Computed values

rev-vdW-DF2 predicts that Sb3Ga3N5As (space group P3m1) (-0.5% biaxial strain in the (0001) plane) has a volume of 17.5 Å³ per atom.
r²SCAN+D3(BJ) gives 1T-HfSe2 (space group P-3m1) a volume of 25.1 Å³ per atom.
EAM (force field) gives TiCu₃ (space group Pm3̄m) a volume of 13.2 Å³ per atom.
DFT (PBEsol) predicts that Al₈N₄P₂SbAs (space group Cm) has a volume of 15.1 Å³ per atom.
MACE-MPA-0 (machine-learned potential) predicts that Cs₂AuBi (space group Cmcm) ((100)-plane biaxial strain: -3%) has a volume of 44.6 Å³ per atom.
BEEF-vdW gives NbMo₂Se₂Te₄ (space group P3m1) a volume of 26.4 Å³ per atom.
SevenNet-l3i5+D3(BJ) (machine-learned potential) predicts that BaScLiSSe₂ (space group Cmcm) has a volume of 22.9 Å³ per atom.
DFT (r2SCAN) predicts that Ca₂CuF₈ (space group C2/m) has a volume of 12.9 Å³ per atom.
r²SCAN+rVV10 gives FeCo₃Ge (space group Cmcm) (P = 2 GPa) a volume of 11.2 Å³ per atom.
DFT (PBEsol) gives Ag₂YAsO₄ (space group P2/m) a volume of 13.4 Å³ per atom.
DFT (PBEsol) predicts that CoIr₃ (space group Pm3̄m) has a volume of 13.2 Å³ per atom.
MEAM (force field) gives MnFe₅Ni₂ (space group P4₂/mmc) a volume of 11.7 Å³ per atom.